Simulation summary

According to DFT-LDA, GeNi2Si(0 1 0) surface (Pmc2_1, orthorhombic) (d_slab = 5.7 Å) has a density of states within about 0.2 eV of the Fermi level of 0.665 states/eV per atom.

According to GGA-PBEsol, Si2Th3(1 0 1) surface (P4/mbm, tetragonal) (d_slab = 3.6 Å) has a density of states within about 0.2 eV of the Fermi level of 1.410 states/eV per atom.

According to WC, a (100) film of ZrTiSi2 (about 8 Å thick (on the ordered crystal's own axes)) has a density of states within about 0.2 eV of the Fermi level of 0.596 states/eV per atom.

At the r²SCAN level, Ti2CN (P-3m1) shows a density of states within about 0.2 eV of the Fermi level of 0.371 states/eV per atom and a mean Fermi velocity of 4.182 10⁵ m/s.

According to GGA-PBE, the (110) surface of PdSe2 (Pa-3) (6.6 Å film) has a density of states within about 0.2 eV of the Fermi level of 0.615 states/eV per atom.

According to GGA-PBEsol, the (010) surface of CoB4 (Pnnm) (10.6 Å film) has a density of states within about 0.2 eV of the Fermi level of 0.390 states/eV per atom.

According to LDA (VWN), NbPS (Immm) has a density of states within about 0.2 eV of the Fermi level of 0.608 states/eV per atom.

According to r²SCAN, the (11-20) surface of Sn2PbSi (R3m) (4.5 Å film) (remark: doubtful) has a density of states within about 0.2 eV of the Fermi level of 0.525 states/eV per atom.

According to DFT-LDA, face-centered cubic ruthenium metal has a density of states within about 0.2 eV of the Fermi level of 1.105 states/eV per atom and a mean Fermi velocity of 6.674 10⁵ m/s.

At the DFT-LDA level, the (11-20) surface of Mg2Sn2As3 (R3m) (4.0 Å film) (remark: doubtful) shows a density of states within about 0.2 eV of the Fermi level of 0.204 states/eV per atom.

According to GGA-PBE, PdPtSi2(0 1 0) surface (Pmc2_1, orthorhombic) (d_slab = 18.2 Å) has a density of states within about 0.2 eV of the Fermi level of 0.422 states/eV per atom.

At the GGA-PBE level, the (110) surface of TiMoSi4 (F222) (6.1 Å film) shows a density of states within about 0.2 eV of the Fermi level of 0.610 states/eV per atom.

At the r²SCAN level, NZr2 (P4_2/mnm, tetragonal) shows a density of states within about 0.2 eV of the Fermi level of 0.446 states/eV per atom.

At the r²SCAN level, Se4SnV (C2/m, monoclinic) shows a density of states within about 0.2 eV of the Fermi level of 0.547 states/eV per atom, a spin polarisation near the Fermi level of 49.95 % and a largest spin moment on one atom of 1.442 μB.

At the GGA-PBEsol level, the (11-20) surface of CoNiAs2 (P-3m1) (9.0 Å film) shows a density of states within about 0.2 eV of the Fermi level of 0.616 states/eV per atom.

At the GGA-PBE level, CHf2Mo2N(1 0 0) surface (Cmmm, orthorhombic) (d_slab = 7.0 Å) shows a density of states within about 0.2 eV of the Fermi level of 0.913 states/eV per atom.

According to GGA-PBEsol, a (010)-oriented film of MoSi4W (film thickness ca. 8 Å, Miller indices {001} in the underlying tetragonal lattice, As substitution at the outermost Si positions) (remark: doubtful) has a density of states within about 0.2 eV of the Fermi level of 0.778 states/eV per atom.

According to DFT-LDA, C11b PdTi2(1 1 0) surface (d_slab = 8.8 Å) has a density of states within about 0.2 eV of the Fermi level of 1.401 states/eV per atom.

At the GGA-PBE level, Al3CuHf2(0 1 0) surface (Cm, monoclinic) (d_slab = 4.3 Å) shows a density of states within about 0.2 eV of the Fermi level of 0.831 states/eV per atom.

At the DFT-LDA level, PbSc2Zn(1 1 0) surface (P4/mmm, tetragonal) (d_slab = 7.4 Å) shows a density of states within about 0.2 eV of the Fermi level of 1.008 states/eV per atom.

At the GGA-PBEsol level, the (10-10) surface of MoP (P63/mmc) (11.1 Å film) shows a density of states within about 0.2 eV of the Fermi level of 0.521 states/eV per atom.

According to GGA-PBE, Al2Cu2Pt(0 0 1) surface (C2/m, monoclinic) (d_slab = 4.5 Å) (remark: doubtful) has a density of states within about 0.2 eV of the Fermi level of 0.493 states/eV per atom.

At the GGA-PBE level, Ta2W3(0 1 0) surface (Fmmm, orthorhombic) (d_slab = 4.6 Å) shows a density of states within about 0.2 eV of the Fermi level of 1.267 states/eV per atom.

At the revPBE level, the (101) surface of φ-AgIn2 (I4/mcm) (6.5 Å film) (remark: doubtful) shows a density of states within about 0.2 eV of the Fermi level of 0.466 states/eV per atom.